Calculated properties

According to r²SCAN, Sb_Co in CuCoSnS4 (copper cobalt tin sulfide) (Imma) (1 of 4 replaced) has a cell length a of 7.160 Å, a b-axis lattice constant of 7.258 Å, a unit-cell parameter c of 10.08 Å, a mean dopant-site bond length (CN = 6) of 2.629 Å and a change in cell volume per atom of 4.905 %.
According to GGA-PBEsol, SnS (P4/nmm) has a cell length a of 4.060 Å, a unit-cell parameter c of 5.740 Å, a ρ of 5.293 g/cm3, an average nearest-neighbor distance of 2.849 Å and a minimum interatomic distance of 2.849 Å. Measurements on SnS (herzenbergite, Pnma) find a density of 5.22 g/cm³.
At the r2SCAN+D3(BJ) level, CaMn2O8 (P-3m1) shows a cell length a of 6.020 Å, a unit-cell parameter c of 4.998 Å, a ρ of 2.942 g/cm3, an average nearest-neighbor distance of 1.655 Å and an average distance between Mn and its 4 nearest neighbours of 1.592 Å.
At the r²SCAN level, Cu_Ca (next to 5 Br and 1 Cl) in Br3Ca2Cl (Pm) (1 of 8 replaced) shows a cell length a of 6.438 Å, a b-axis lattice constant of 4.189 Å, a unit-cell parameter c of 6.824 Å, a mean dopant-site bond length (CN = 6) of 2.623 Å and a change in cell volume per atom of -3.645 %.
According to r²SCAN, In_Cd (next to 1 S and 3 Te) in Cd3S2Te (P63mc) (1 of 18 replaced) has a cell length a of 4.329 Å, a unit-cell parameter c of 21.25 Å, a mean dopant-site bond length (CN = 4) of 2.711 Å and a change in cell volume per atom of 1.064 %.
According to r²SCAN, intermetallic Ta2W3 (Fmmm) has a cell length a of 4.537 Å, a b-axis lattice constant of 4.537 Å, a unit-cell parameter c of 16.13 Å, a ρ of 18.27 g/cm3, an average nearest-neighbor distance of 2.759 Å and an average distance between W and its 8 nearest neighbours of 2.774 Å.
At the HSE level, Ta2SnO6 (tantalum tin oxide) (C2/m) shows a cell length a of 10.02 Å, a b-axis lattice constant of 3.851 Å, a unit-cell parameter c of 7.521 Å, a ρ of 7.292 g/cm3, an average nearest-neighbor distance of 1.947 Å and a lattice angle β of the conventional cell of 115.2 degrees.
According to r²SCAN, Sr_Ba in BaCu4O4 (barium copper oxide) (P4/nbm) (1 of 4 replaced) has a cell length a of 6.324 Å, a unit-cell parameter c of 6.477 Å, a mean dopant-site bond length (CN = 8) of 2.636 Å and a change in cell volume per atom of -2.833 %.
According to GGA-PBEsol, Ir_Si in β-cristobalite silica (I-42d) (1 of 16 replaced) has a cell length a of 5.103 Å, a unit-cell parameter c of 7.002 Å, a mean dopant-site bond length (CN = 4) of 1.885 Å and a change in cell volume per atom of 0.046 %.
According to r²SCAN, Sn_Pb in Sr4PbO5 (strontium lead oxide) (I4) (1 of 4 replaced) has a cell length a of 8.123 Å, a unit-cell parameter c of 5.232 Å, an average nearest-neighbor distance at the doped site of 2.028 Å and a change in cell volume per atom of -0.390 %.
At the r²SCAN level, Sc5O2 (scandium oxide) (P-1) shows a cell length a of 5.532 Å, a b-axis lattice constant of 6.131 Å and a unit-cell parameter c of 7.650 Å.
At the r²SCAN level, Cs substituting for Ba (site 1 of 3) in Ba5Ta4O15 (P-3m1) (1 in 5) shows a cell length a of 5.847 Å, a unit-cell parameter c of 11.78 Å, a mean dopant-site bond length (CN = 12) of 2.920 Å and a change in cell volume per atom of 1.017 %.
At the r2SCAN+D3(BJ) level, As_Ge in GeI2La2 (R-3m) (1 of 7 replaced) shows a cell length a of 4.456 Å, a unit-cell parameter c of 32.62 Å, a mean dopant-site bond length (CN = 6) of 3.093 Å and a change in cell volume per atom of -0.721 %.
At the r²SCAN level, intermetallic ScCo2In (P4/mmm) shows a cell length a of 4.246 Å and a unit-cell parameter c of 3.239 Å.
According to r²SCAN, Lu_Ba in Ba2LaRuO6 (barium lanthanum ruthenium oxide) (P-1) (1 of 6 replaced) (remark: not the ground state) has a cell length a of 5.943 Å, a b-axis lattice constant of 6.031 Å, a unit-cell parameter c of 6.056 Å, a mean dopant-site bond length (CN = 12) of 2.904 Å and a change in cell volume per atom of -2.680 %.
At the r²SCAN level, intermetallic ScAgGa (P-6m2) shows a cell length a of 4.461 Å and a unit-cell parameter c of 3.208 Å.
According to GGA-PBEsol, Zn substituting for Fe in L12 Fe3Ga (Pm-3m) (1 in 24) has a cell length a of 3.603 Å, a mean dopant-site bond length (CN = 12) of 2.572 Å and a change in cell volume per atom of 0.405 %.
At the r²SCAN level, In_Sn (site 2 of 3) in intermetallic La2Pd3TiSn4 (C222) (1 of 12 replaced) shows a cell length a of 6.301 Å, a b-axis lattice constant of 6.304 Å, a unit-cell parameter c of 11.62 Å, a mean dopant-site bond length (CN = 4) of 2.728 Å and a change in cell volume per atom of -0.094 %.
At the r²SCAN level, intermetallic WPt4 (I4/m) shows a cell length a of 6.251 Å, a unit-cell parameter c of 3.909 Å, a ρ of 20.96 g/cm3, an average nearest-neighbor distance of 2.744 Å and an average distance between W and its 12 nearest neighbours of 2.771 Å.
At the r²SCAN level, Se_P in thorium(IV) phosphide (I-43d) (1 of 16 replaced) shows a cell length a of 8.686 Å, a mean dopant-site bond length (CN = 9) of 3.143 Å and a change in cell volume per atom of 0.399 %.
At the r²SCAN level, Fe substituting for Ga in InGaZnO4 (R3m) (1 in 7) shows a cell length a of 3.312 Å, a unit-cell parameter c of 25.80 Å, a mean dopant-site bond length (CN = 5) of 1.960 Å and a change in cell volume per atom of 0.262 %.
According to r²SCAN, MgHgF2 (R-3m) has a cell length a of 3.128 Å, a ρ of 6.379 g/cm3, an average nearest-neighbor distance of 2.297 Å and an average distance between Hg and its 12 nearest neighbours of 3.372 Å.
At the HSE level, N8ReSi5 (P1) (middle pair) shows a cell length a of 5.777 Å, a b-axis lattice constant of 7.780 Å, a unit-cell parameter c of 7.761 Å and a minimum Re–Re separation of 2.657 Å.
At the r²SCAN level, Pt substituting for Au in Ta2AuAl (Immm) (1 in 9) shows a cell length a of 3.999 Å, a b-axis lattice constant of 3.804 Å, a unit-cell parameter c of 8.784 Å, a mean dopant-site bond length (CN = 12) of 2.856 Å and a change in cell volume per atom of -0.341 %.